the Bethe-Salpeter equation for an X-ray absorption spectrum (on r2SCAN's bands) predicts that As₄S₄ (arsenic monosulfide) in P2₁/c (remark: at one of S's 4 sites) has a X-ray absorption cross section at the first maximum of the sulfur K edge from the Bethe–Salpeter equation of 0.40 Mb.

the Bethe-Salpeter equation for an X-ray absorption spectrum (on r2SCAN's bands) gives GeS₂F₁₂ in Pnnm (element: S) a X-ray absorption cross section at the first maximum of the sulfur K edge from the Bethe–Salpeter equation of 1.52 Mb.

the Bethe-Salpeter equation for an X-ray absorption spectrum (on r2SCAN's bands) predicts that (SF₃)(BF₄) (trifluorosulfonium tetrafluoroborate) in Pnma (element: S) has a X-ray absorption cross section at the first maximum of the sulfur K edge from the Bethe–Salpeter equation of 1.44 Mb.

the Bethe-Salpeter equation for an X-ray absorption spectrum (on r2SCAN's bands) predicts that SiS2F12 in Pnnm has a X-ray absorption cross section at the first maximum of the sulfur K edge from the Bethe–Salpeter equation of 1.49 Mb.

the Bethe-Salpeter equation for an X-ray absorption spectrum (on r2SCAN's bands) gives SiSF8 in R3m a X-ray absorption cross section at the first maximum of the sulfur K edge from the Bethe–Salpeter equation of 1.43 Mb.

the Bethe-Salpeter equation for an X-ray absorption spectrum (on r2SCAN's bands) gives HgAg₂SiSe₃S in Cm a X-ray absorption cross section at the first maximum of the sulfur K edge from the Bethe–Salpeter equation of 0.23 Mb.